r²SCAN predicts that smithsonite (zinc carbonate) [R-3c] has an εs of 9.7. When ZnCO3 (R-3c) is measured, the static permittivity is 9.5 (smithsonite). HSE06@PBE predicts that the BSbO4 (110) surface [I41/amd] (8.9 Å slab) has a theoretical energy band gap of 3.37 eV.